In experiments on SiO2 (amorphous), the mean surface energy is 0.26 J/m² (296 K, total surface energy, anhydrous, heat of solution).
Q: What does BKS (force field) give for the (001) facet of alpha-cristobalite silicon(IV) oxide (5.3 Å thin film)?
A: The surface energy per unit area is 3.13 J/m^2.

Task: estimate the r²SCAN result for Sn₂SiGe₂ (space group C2/m).
Answer: cell volume per atom 22.1 Å3/atom

Q: What does BEEF-vdW give for the (010) surface of Sc4NS (space group C2/m) (6.7 Å film)?
A: The D(E) averaged from about 0.2 eV below to about 0.2 eV above E_F is 1.058 states/eV per atom.

Task: estimate the GGA-PBEsol result for the (112̄0) facet of VHf₂CN₂ (space group P3m1) (6.3 Å thin film).
Answer: D(E) averaged from about 0.2 eV below to about 0.2 eV above E_F 0.483 states/eV per atom

Q: What does HSE give for a neutral vacancy on the W sublattice (site 1 of 2) in Cr₂W₃VB₄ (space group C2) (pure-element reservoirs, 30-atom supercell) (remark: doubtful: it includes the strain energy of another functional's geometry)?
A: The E_form is 3.36 eV.

Q: What does HSE give for a (110) thin film of GaCoSc₂ (~9 Å thick, outermost Ga replaced by Ru) (remark: doubtful)?
A: The electron work function is 3.70 eV.

Task: estimate the r²SCAN result for the (101) facet of scheelite-type lutetium vanadate (4.5 Å thin film).
Answer: surface energy per unit area 0.80 J/m^2

Q: What does r²SCAN give for the (101̄0) facet of CuNiSb₂ (space group P3̄m1) (14.0 Å thin film)?
A: The D(E) averaged from about 0.2 eV below to about 0.2 eV above E_F is 0.385 states/eV per atom.

Task: estimate the BEEF-vdW result for the (010) facet of BiScS₂ (space group C2/c) (9.1 Å thin film) (remark: doubtful: it includes the strain energy of another functional's geometry).
Answer: surface energy per unit area 0.63 J/m^2

Task: estimate the r²SCAN result for neutral Nb on the Ti site in Ti₂NbBa₃O₉ (space group P3̄m1) (supercell size: 30 atoms).
Answer: average nearest-neighbor outward relaxation at the defect site 0.009 Å and displacement d_max of the most displaced host atom 0.056 Å

Task: estimate the r²SCAN result for a (001) thin film of calcium dioxide (CaO₂) (~14 Å thick).
Answer: conduction band minimum below the vacuum level 1.71 eV

Q: What does HSE12s give for the (100) facet of Cr₂Sc₂CSi₂ (space group C2/m) (4.2 Å thin film)?
A: The D(E) averaged from about 0.2 eV below to about 0.2 eV above E_F is 0.248 states/eV per atom, the near-E_F spin polarization is 37.16 % and the max. atomic spin moment m_s is 3.082 Bohr magnetons.

Task: estimate the r2SCAN+D3(BJ) result for I substituting for Te (site 2 of 2) in mitrofanovite Pt3Te4 (space group R-3m) (1 in 16).
Answer: D(E) averaged from about 0.4 eV below to about 0.4 eV above E_F 0.324 states/eV per atom

Q: What does TPSS give for Ga replacing Al in AlInAsSb (space group R3m) (1 out of 7) (remark: doubtful: it includes the strain energy of another functional's geometry)?
A: The substitutional energy is 0.10 eV.

Task: estimate the GGA-PBEsol result for the (101̄0) facet of Ni₂Pd (space group P3̄m1) (9.0 Å thin film).
Answer: magnetic moment per atom 0.56 μB/atom

Task: estimate the r²SCAN result for Pd replacing Si in Hf₃Si₂ (space group P4/mbm) (Pd doping level: 4.17%).
Answer: D(E) averaged from about 0.4 eV below to about 0.4 eV above E_F 0.628 states/eV per atom

Q: What does r²SCAN give for a neutral vacancy on the N sublattice in AuNiCa₂N (space group P4/mmm) (supercell size: 30 atoms)?
A: The average nearest-neighbor outward relaxation at the defect site is -0.044 Å and the displacement d_max of the most displaced host atom is 0.044 Å.

Task: estimate the LDA result for Zn₂Cd₃SeTe₄ (space group F222).
Answer: theoretical max. energy gap near E_F 0.533 eV and theoretical E_gap (HOMO-LUMO) 0.533 eV

Q: What does r2SCAN+rVV10 give for K replacing Ba (8-fold site) in IrBa₄O₆ (space group R3̄c) (1 out of 16) (remark: doubtful: it includes the strain energy of another functional's geometry)?
A: The substitutional energy is 2.58 eV.

Task: estimate the DD-RSH-CAM result for Te substituting for Se (site 3 of 5) in HfSn4Se10 (space group P-3m1) (1 in 30).
Answer: theoretical max. energy gap near E_F 1.247 eV and theoretical E_gap (HOMO-LUMO) 1.247 eV

Task: estimate the HSE result for Zn₂LiCu₂Au₄ (space group C2/m).
Answer: ΔH_f -0.24 eV atom⁻¹

Q: What does PBEsol+D3(BJ) give for the (010) facet of TlSrO₂Br (space group P2₁/m) (8.7 Å thin film)?
A: The ionization potential (IP) is 5.63 eV.

Q: What does r2SCAN+SOC give for Ag₂ThBa₂Se₅ (space group C2/m)?
A: The electron effective mass m* is 0.54 m_e.

Q: What does HSE12 give for the (100) surface of Sc3SiSe (space group P21/m) (14.9 Å film) (remark: doubtful: it includes the strain energy of another functional's geometry)?
A: The surface energy per unit area is 0.79 J/m^2.